First-principles data

RPA@r2SCAN run on LiAu2Si in Fm-3m finished: energy of formation = -0.19 eV per atom
N12 run on CaRu2Ge2 in I4/mmm finished: energy of formation = -0.51 eV per atom